Computed values

- HgMg3Te4 (space group Amm2), -2% uniaxial strain along [001]: CAM-B3LYP calculated E_g 4.18 eV
- trigonal Cr2 S3 Se1 (space group P3m1), at 6 GPa: LDA+U calculated E_g 0.00 eV
- Ca2SnO4 (space group Imma): PBE0 calculated E_g 4.46 eV; vs experiment: Ca2SnO4 (Pbam): band gap = 5.05 eV
- monoclinic Li1 Pt1 Sc1 (space group P21/m): HSE06 calculated E_g 0.00 eV
- cubic Ag1 La1 (space group Pm-3m), on the lattice of MgLa: HSE06 calculated E_g 0.00 eV; vs experiment: unstrained Ag1 La1 (Pm-3m): band gap = 0 eV (a metal, no gap)
- orthorhombic Ag3 S2 Se2 V1 (space group Cmm2), on the lattice of Na3VS2Se2: HSE06 calculated E_g 1.64 eV
- Sr2CdAu (space group Amm2): HSEsol calculated E_g 0.00 eV
- rhombohedral Al1 B3 Ga1 N5 (space group R3m), at 20 GPa: BLYP+D3 calculated E_g 2.59 eV
- Sc2ZnSnO6 (space group R3), -2% uniaxial strain along [0001]: DD-r²SCANH calculated E_g 5.88 eV
- MgVO2 (space group C2/m), +2% uniaxial strain along [100]: HSE06 calculated E_g 2.71 eV
- trigonal As3 Ga2 In2 Sb1 (space group P3m1), -1.6% uniaxial strain along [1-100]: GGA-PBEsol calculated E_g 0.00 eV
- tetragonal Ge1 Hg1 Rb2 Se4 (space group I-42m): HSE06 calculated E_g 2.60 eV
- monoclinic Pt1 S6 Sn1 Ta1 (space group Cm): HISS calculated E_g 0.00 eV
- CaZr2TeO8 (space group Cmmm), -1.5% biaxial strain in the (001) plane: HSE06 calculated E_g 4.25 eV
- Y2GeBr2 (space group C2/m): HSE06+D3(BJ) calculated E_g 0.40 eV
- Ti3Ir2NiGa3 (space group P-62m): HSE06 calculated E_g 0.00 eV